First-principles data

Q: What does r2SCAN give for an O atom (of a hydroxyl; neighbours Ga at 1.86 Å (which has 5 O), Ga at 1.94 Å (5 O); H at 0.997 Å; 1.0 Å from the defect) at interstitial H (charge +1; as a hydroxyl; nearest metals Ga at 2.3 Å, Ga at 2.3 Å, Ga at 2.5 Å, Ga at 3.3 Å and Ga at 3.3 Å) in amorphous Ga-Zn oxide (Ga:Zn = 5:1) (remark: such values missed their lab check; a learned potential made the glass)?
A: The C_Q (e²qQ/h) of ¹⁷O is 6.70 MHz and the asymmetry parameter of the nuclear quadrupole interaction is 0.50.

Task: estimate the r2SCAN+rVV10//rev-vdW-DF2 result for HCOOH* → COOH* + H* on Ru(10-15) precovered with 5.9 C2H5/nm² (surface cell area 1.35 nm²) (remark: the same calculation in rev-vdW-DF2 missed its lab check on clean surfaces' barriers; the layer has a lower arrangement that the search missed; the search may have missed a lower arrangement of the layer; any barrier to entering the layer is left out).
Answer: transition-state energy relative to the gas-phase reactant -0.07 eV

Q: What does r2SCAN+rVV10 give for a surface Mo atom (bonded to O and 10 Mo, and to Cl of the adsorbate; 1.1 Å below the adsorbate-free surface's top heavy atom; one of 4 alike) beside reacted WCl5 (split into Cl4W (on Mo and O) and Cl (on Mo)) on (110) surface of molybdenum with a 2×1 superstructure of oxygen in threefold hollows at half-monolayer coverage (coverage = 0.89/nm2) (remark: other products may be lower)?
A: The Mo–O bond length is 2.05 Å, the minimum Mo–Mo bond length is 2.60 Å, the largest bond length d(Mo–Mo) is 3.23 Å and the molybdenum–chlorine bond distance to the adsorbate is 2.61 Å.

Task: estimate the LAK on r2SCAN geometries result for an O atom (bonded to 3 Ga; 2.78 Å from the defect) at interstitial H (charge +1; as a hydroxyl; nearest metals Ga at 2.4 Å, Zn at 2.5 Å, Ga at 2.6 Å, Ga at 3.0 Å and Ga at 3.1 Å) in amorphous Ga-Zn mixed oxide with a molar Ga-to-Zn ratio of 2:1 (remark: such values missed their lab check; a learned potential made the glass).
Answer: C_Q (e²qQ/h) of ¹⁷O 5.82 MHz

Q: What does PBEsol give for random vacancies on the Ti sublattice of Ti5Si3 (#193) (defect concentration 10% on the Ti sublattice, 6.2 per 100 sites overall, FM starting configuration) (remark: relaxed without spin)?
A: The typical spacing from one silicon atom to the closest other silicon atom is 2.91 Å, the typical separation of Si from its nearest Ti neighbour is 2.53 Å and the typical spacing from one titanium atom to the closest other titanium atom is 3.01 Å.

Task: estimate the transition-state theory with Eckart tunneling on ωB97M-V//ωB97X-D3(BJ) result for the ligand exchange Ti(N(CH3)2)4 + SiH(CH3)3 → TiH(N(CH3)2)3 + Si(CH3)3(N(CH3)2) in the gas phase (remark: not checked against measurements; a lower saddle may exist).
Answer: log10 of the reaction efficiency k/k_coll at 100 °C in the high-pressure limit -17.7, log10 of the reaction efficiency k/k_coll at 200 °C in the high-pressure limit -15.5, log10 of the reaction efficiency k/k_coll at 300 °C in the high-pressure limit -14.1 and log10 of the reaction efficiency k/k_coll at 400 °C in the high-pressure limit -13.1

Task: estimate the r2SCAN+rVV10 result for the band of the O-H stretch of hydrogen-bonded OH bonded to Si (the highest in wavenumber of 3 such; one mode per cell) at the reacting site after the step O-H* + SiMe3(OEt) → O-SiMe2(OEt)* + CH4 on a-SiO2 (4.1 OH/nm²) (cell area 1.5 nm²) (remark: such values missed their lab check in r2SCAN+rVV10; one small patch, and a learned potential made the glass; the product may have lower forms; rough for a hydrogen-bonded group).
Answer: anharmonic wavenumber ν̃_anh (Morse approximation) 3246 cm^-1

Task: estimate the HSE06 on r2SCAN geometries result for an O atom (bonded to 1 In and 3 Zn; 1.96 Å from the defect) at two interstitial H from a split H2 (charge 0; as one H on metal and a hydroxyl; the metals nearest to either H are Zn at 1.6 Å, Zn at 1.7 Å, Zn at 2.5 Å, Zn at 2.5 Å and In at 2.7 Å) in amorphous In-Zn mixed oxide with a molar In-to-Zn ratio of 1:3 (remark: such values missed their lab check; a learned potential made the glass; includes a lasting rearrangement of the glass).
Answer: C_Q (e²qQ/h) of ¹⁷O 4.85 MHz

Q: What does HISS give for the C_i–Te_Si center in Si (net spin moment: 0 μB for charge +2, 1 μB for charge +1) (remark: this method missed its lab check)?
A: The charge-state transition level (2+/1+) referenced to the VBM is 0.47 eV and the charge-state transition level (2+/1+) under the CBM is 0.95 eV.

Task: estimate the r2SCAN+rVV10 with PBEsol's Born charges and ε∞ result for K/Ta co-doped perovskite BaTiO3 (1 K_Ba + 1 Ta_Ti per 8 f.u.) (single SQS realization, stress-free, space group Cm, pseudocubic a ≤ b ≤ c, single-domain, 0 K, fixed-strain (clamped) response) (remark: this method missed its lab check; the cell is polar, so this may be a frozen ferroelectric's response).
Answer: lowest principal static dielectric constant 36.4, middle eigenvalue of the static dielectric tensor 57.7 and largest principal static dielectric constant 60.9

Task: estimate the DD-r2SCAN result for a Sb_Ga center in GaAs (ground-state configuration in each charge state).
Answer: relaxation volume ΔV_rel of the +1 charge state, Fermi energy at the valence band edge 18.3 Å³, relaxation volume in charge state +1 with the Fermi level at the conduction band minimum 36.6 Å³, dE_f/dε_∥ ((001) biaxial strain, tension positive, charge state +1, EF = E_VBM) -98 meV/% and dE^f/dε under [110] uniaxial tension, charge state +1, EF = EV -48 meV/%

Task: estimate the r2SCAN result for the recoil ejection of Ge from the surface of clean Ge(100)-p(2×2) with buckled dimers (momentum imparted at polar angle 50° from the outward normal, azimuth random among open directions, to the outermost Ge (3 Ge–Ge bonds to the surface), cell area 1.28 nm², T = 0 K).
Answer: mean germanium-germanium bond length to the surface before the kick 2.53 Å

Q: What does HSE06 (partly with r2SCAN force constants) + T-matrix give for a P_O center in monoclinic HfO2 (O site with CN = 3, charge q = -1, P off-site in the optimized geometry) (remark: not checked against measurements; the defect's scattering is probably a little low; a charged defect's resonance can depend on the cell's size; the host's anharmonic force constants fit less well than usual)?
A: The frequency of the lowest phonon-scattering resonance, sharp or broad, determined from scattering phase shifts is 2.4 THz.

Task: estimate the DD-RSH-CAM result for an As_O center in alpha-Al2O3 (#167) (remark: a further charge may be stable; the carriers may be the host's own; a charge may not be stable; this method missed its lab check).
Answer: highest stable charge q 6 e

Q: What does HSE06-D3(BJ) on r2SCAN+rVV10 geometries give for a 6-layer stack of MoS2 in AbA CaC AbA CaC AbA BcB stacking (sites labeled bottom to top, uppercase for anions and lowercase for cations) (remark: not checked against measurements)?
A: The dipole potential step (upper vacuum relative to lower vacuum) is -51.3 mV and the P_2D (out of plane, positive upward) is -0.454 pC/m.

Q: What does r2SCAN ΔSCF give for an O atom (of a hydroxyl; neighbours Ga at 1.93 Å (which has 5 O), In at 2.14 Å (6 O); H at 0.977 Å; 0.98 Å from the defect) at interstitial H (charge -1; as a hydroxyl; nearest metals In at 2.6 Å, Ga at 2.6 Å, In at 2.7 Å, Ga at 2.8 Å and In at 2.8 Å) in a-InGaZnO (In:Ga:Zn = 2:3:1) (remark: a learned potential made the glass; metals trap two of the electrons, and in HSE06 such forms are almost never as stable as charge +1; includes a lasting rearrangement of the glass; without the cell's charged background, about 0.2 eV higher per unit of positive charge)?
A: The O 1s chemical shift in binding energy, referenced to the average of all O sites in the defect-free film is 0.41 eV.

Task: estimate the rev-vdW-DF2 result for the reaction Co(CO)4* → Co(CO)3* + CO* on Al/Co-terminated CoAl(110) precovered with 2.2 CH3CH(CH2)CH3 per nm² (0.91 nm² cell) (remark: this method missed its lab check on clean surfaces' barriers; it may split as it lands).
Answer: forward activation barrier from the adsorbed reactant 0.04 eV

Task: estimate the ωB97X-D3(BJ) result for the BCl(OH)2···H2O precursor complex on the gas-phase protolysis pathway to B(OH)3 + HCl (spin singlet).
Answer: entropy relative to the separated reactants at 298 K and 1 bar -111.3 J/(mol K) and sum of Hirshfeld atomic charges Σq over the fragment from reactant 1 -0.09 e

Q: What does optB88-vdW//rev-vdW-DF2 give for atomic H adsorbed on Si-terminated MnP-type RhSi(011) (axes b < a < c) precovered with 8.8 I per nm² (1.58 nm² cell) (remark: the same calculation in rev-vdW-DF2 missed its lab check on clean surfaces)?
A: The E_f [reference species: H2(g)] is -0.21 eV and the change in adsorbate binding energy from the clean surface (positive = weakened, negative = strengthened) is 0.10 eV.

Q: What does harmonic transition-state theory on r2SCAN+rVV10//rev-vdW-DF2 give for the reaction AlH(CH3)2* → AlH(CH3)* + CH3* on Al-terminated RuAl(100) precovered with 2.5 (EtCp) per nm² (surface cell area 1.61 nm²) (remark: the same calculation in rev-vdW-DF2 missed its lab check on clean surfaces' barriers; the barrier may be too high, as the path starts above the reactants' lowest state; the layer rearranges into a higher form than its reference, and a lower one may exist; the search may have missed a lower arrangement of the layer; the barrier may be too low, as DFT didn't follow the whole path)?
A: The log10 of the unblocked reaction probability per gas-surface encounter at 300 °C (no blocking by the layer) is -11.6.

Task: estimate the r2SCAN result for an Al_As center in AlAs (charge +4, atom: Al with 3 As at 2.63 Å and 6 Al at 2.85 to 3.24 Å, part of the defect).
Answer: QTAIM atomic charge of Al in the ground state 0.90 e and change in Al Bader charge relative to the perfect crystal -1.09 e

Task: estimate the LC-ωPBE-D3(BJ)/SMD//B3LYP-D4 result for the aqueous cleavage of the Zr-O bond of ZrF3-OSi(OH)3 (a cluster model of a silicate of Zr) by H3PO4 (3 further explicit waters, etchant at 1 mol/L, a path on which the metal first binds the new group) (remark: this method missed its lab check; the change with temperature is unreliable; the metal has fewer neighbors than in many solids, so may react far more easily than its film; the metal may hold too few waters; ωB97M-V's barriers on metals are below measured ones; forms with a further bridge, which can be much lower, were left out).
Answer: log10 of the per-bond transition state theory rate in s⁻¹ at 80 °C in 1 M etchant 8.3 and log10 of the per-bond transition state theory rate in s⁻¹ at 160 °C in 1 M etchant 9.2

Q: What does PBEsol give for tetragonal (P42/nmc) HfO2 with Ho on 12.5% of the cation sites and compensating vacancies on 3.12% of the O sites (stress-free, one quasi-random Hf28Ho4O62 cell) (remark: not checked against measurements; the tetragonal cell is distorted, and is tetragonal only on average; 4f levels left out)?
A: The computed energy band gap (counting any defect levels) is 4.33 eV.

Task: estimate the LAK on r2SCAN geometries result for an H atom (neighbours Zn at 1.80 Å (which has 3 O), In at 1.87 Å (5 O), In at 2.38 Å (4 O); nearest O at 2.63 and 2.75 Å) at an O vacancy holding one H (charge 0; as H on metal; the missing O was bonded to 3 In and 1 Zn; nearest metals Zn at 1.9 Å, In at 2.0 Å, In at 2.3 Å, In at 2.6 Å and Zn at 3.7 Å) in a-InGaZnO (In:Ga:Zn = 1:1:2) (remark: a learned potential made the glass; it may ionize in a larger cell; this form is never the stable one in HSE06).
Answer: s-orbital spin population in the atom's PAW sphere 0.014 electrons